First-principles data

Mg2Hg3S2Te3 (No. 160)
functional: MACE-MPA-0 (machine-learned potential)
volume per atom: 31.9 Å^3/atom

Sc2GeSe (No. 156), cell parameters taken from Sc2GeTe
functional: r2SCAN
mean density of states in a window of roughly ±0.2 eV centred on E_F: 0.514 states/eV per atom

MoZrVTe6 (No. 8)
functional: PET-OMat-S (machine-learned potential)
remark: doubtful: it includes the strain energy of another functional's geometry
heat of formation: -0.42 eV/atom

tetragonal SrHfO3 (No. 140), [110] axis strained by +1.5%, remaining dimensions unchanged
functional: PET-MAD-S 1.6 (machine-learned potential)
energy relative to the unstrained structure: 2.798 meV atom⁻¹
applied uniaxial stress (σ > 0 for tension): 4.327 GPa

Co9AgCu2 (No. 2), ordered P-1 structure with 50% unlike-atom pairs
functional: HSE06
remark: doubtful: it includes the strain energy of another functional's geometry
energy relative to the C2/m ordering: 2.486 meV atom⁻¹

Ba3As2O8 (R-3m), on the lattice of Ba3Nb2O8
functional: HSE12s
calculated energy gap: 6.12 eV

CuCl2, 2D sheet, uniaxially strained in-plane by +1.2%, normal to a shortest lattice vector
functional: r²SCAN+D4
net magnetization: 0.33 μB/atom

Cr3VAl4 (No. 123)
functional: PET-OMat-S (machine-learned potential)
elastic modulus C44: 110.7 GPa
Voigt-Reuss-Hill Poisson ratio ν_VRH: 0.265
longitudinal wave velocity of the polycrystalline aggregate: 6.431 km/s
transverse sound velocity v_t of the polycrystalline aggregate: 3.636 km/s
elastic Debye temperature θ_D: 499.0 K

Y2C3N6 (No. 12), biaxially strained by +2.4% in the (001) plane
functional: r2SCAN
a-axis lattice constant: 14.64 Å
unit-cell parameter b: 3.865 Å
lattice constant c: 5.191 Å
density: 3.393 g/cm^3
mean nearest-neighbour (NN) spacing: 1.427 Å
shortest C nearest-neighbour distance: 1.214 Å

HgGaCl4 (No. 2), [100] axis strained by +2.4%, remaining dimensions unchanged
functional: HSE06+D3
calculated E_g (direct): 4.118 eV
energy relative to the unstrained structure: 0.899 meV atom⁻¹
applied uniaxial stress (σ > 0 for tension): 0.332 GPa

Mg2Zn3S2Se3 (No. 44)
functional: DD-r²SCANH+SOC
calculated energy gap: 3.55 eV

TlNaCdS2 (No. 13)
functional: PBEsol
average electron effective mass: 0.43 m0